Computed values

When MgSb2Te2 (P-3m1, trigonal) is calculated with r2SCAN+rVV10, the formation energy from the elements is -0.4 eV/atom. We ran r²SCAN on NiGe2 (Fm-3m, cubic) and found that its volume is 15 Å3/atom. We ran r²SCAN on Sc12AlSe16 (I-43m, cubic) and found that its mass density is 4.73 g cm⁻³, its E_hull (compound itself excluded from the hull) is 37 meV atom⁻¹, its crystal binding energy relative to isolated atoms is 5.05 eV/atom and its density of states at the Fermi level is 0.30 per eV per atom. We ran r²SCAN on Sr5O4 (I4/m, tetragonal) and found that its formation energy from the elements is -2.6 eV/atom. We ran r²SCAN on CaHf2ZrN4 (R-3m, rhombohedral) and found that its elastic shear modulus is 162 GPa and its Young's modulus E is 390 GPa. When YZrRe3Os(10-13) surface (P-6m2, hexagonal) is calculated with r²SCAN, the surface energy per unit area is 2.6 J/m^2. We ran HSE06 on Ca3SiO (Pnma) and found that its magnetization M is 0.0 μ_B/atom. When chalcopyrite CuAlS2 (I-42d, tetragonal) is calculated with an optimally tuned hybrid (PBE-based), the tuned short-range Hartree–Fock exchange fraction is 26.0 % and the second central moment of the Wannier function used in the tuning procedure is 3.09 Å². We ran HSE06 on ThPtPb (F-43m, cubic) and found that its theoretical smallest direct gap is 0.59 eV and its theoretical SOC-corrected band gap is 0.42 eV. When Co3GeSi5 (P-3m1) is calculated with r²SCAN, the formation energy from the elements is -0.3 eV/atom. When TlGd4Al3Ta2O16 (Pc, monoclinic) is calculated with r2SCAN+rVV10, the proportion of the equilibrium particle surface occupied by the dominant facet type is 69 %. We ran r²SCAN on Nd2MgSiO6 (P2_1/c, monoclinic) and found that its formation energy from the elements is -3.4 eV/atom. We ran r²SCAN on Ho3Pt2(001) surface (C2/m, monoclinic) and found that its work function φ is 3.4 eV. We ran r²SCAN on ZrWMo(103) surface (Imma, orthorhombic) and found that its surface energy per unit area is 2.9 J/m^2. We ran r²SCAN on Bi8Sc7Ir(BO3)16 (R-3) and found that its elastic shear modulus is 63 GPa and its Young's modulus E is 167 GPa. We ran r²SCAN on orthorhombic Co2Si(100) surface and found that its surface energy per unit area is 2.3 J/m^2. We ran r2SCAN+rVV10 on Mg3Sc6Hf2Te16 (P-3m1, trigonal) and found that its mass density is 5.75 g cm⁻³, its E_hull (compound itself excluded from the hull) is 25 meV atom⁻¹ and its crystal binding energy relative to isolated atoms is 4.34 eV/atom. We ran G0W0 from r2SCAN on CsAlSi3P4 (P2_1/m, monoclinic) and found that its theoretical G0W0 band gap is 2.44 eV. When the (100) surface of K2MgSnO4 (I-4) is calculated with r²SCAN, the adsorption energy of intact H2 (r²SCAN) is -0.12 eV. When WClF3 (Immm, orthorhombic) is calculated with r²SCAN, the formation energy from the elements is -2.2 eV/atom. When He_i in Ti4C2O (C2/m, monoclinic) is calculated with r²SCAN, the binding energy of a single interstitial He atom is -2.54 eV, the V(host + one He atom) − V(host) is 4.3 Å3 and the change in total magnetic moment of the cell on adding one He atom is 0.00 μ_B. When Ca3Pt2 (P4/mbm, tetragonal) is calculated with PBEsol, the magnetization M is 0.0 μ_B/atom. When ordered In0.5Ga0.5S (I4/mcm, tetragonal) is calculated with r2SCAN+rVV10, the mass density is 4.60 g cm⁻³, the crystal binding energy relative to isolated atoms is 3.68 eV/atom and the density of states at the Fermi level is 0.024 per eV per atom. When TiCuSi (P-62m) is calculated with r²SCAN, the compression modulus is 151 GPa. When Zn5BeGa2Al10O24 (C2, monoclinic) (carriers: electrons) is calculated with HSE06, the minimum direct CB1–CB2 splitting near the CBM (HSE06, up to 5 eV) is 1.49 eV. When Mg3Ga2Se6 (C2) is calculated with HSE06, the theoretical smallest direct gap is 2.84 eV and the theoretical SOC-corrected band gap is 2.74 eV. We ran r2SCAN+rVV10 on Cd3BeSe4 (P-43m, cubic) and found that its magnetization M is 0.0 μ_B/atom. When BaSi2O5 (P3_121, trigonal) is calculated with r²SCAN, the theoretical electronic band gap is 4.9 eV. We ran the study of a defect (r2SCAN+rVV10, against HSE06's band edges) on interstitial H in TeSe5 (C2) and found that its ΔHf of the defect at EF = E_VBM + Eg/2 in its most favorable growth limit is 1.59 eV. We ran r²SCAN on Nb2IrTe4 (C2/m, monoclinic) and found that its formation energy from the elements is -0.4 eV/atom. We ran PBEsol on TmLu3Al8 (R3m) (remark: 4f levels left out) and found that its theoretical electronic band gap is 0.0 eV. We ran PBEsol on TaNb2O6(001) surface (P4_2/mnm, tetragonal) and found that its work function φ is 3.3 eV.